First-principles data

Compound, Symmetry, System, Method, Theoretical minimum direct energy gap [eV]
CdZrSi2O7, "C2, No. 5", -, v2-sregTM, 3.983
SiBr4, "I-43m, No. 217", -, revM06, 7.389
SrSnZr2O6, R3, at 16 GPa, DD-r²SCANH, 4.351
C8H21NO4Te, P-1, -, HISS+SOC, 5.766